amorphous SiO₂ with 4.1 OH groups/nm², C atom (in a molecule with no bond to the surface; bonded to H, O and C) of intact adsorbed MeCHO, coverage 0.69 per nm² by PBEsol ΔSCF on r2SCAN+rVV10 geometries (remark: not checked against measurements; one small patch, and a learned potential made the glass; the surface is metastable, as it has a lower form; at best metastable, as a reacted form is lower; less sure, as electrons probably drifted into a level that the hole pulls down) -> core-level C 1s binding-energy shift (relative to C bonded to H, O and C in gaseous MeCHO) 0.26 eV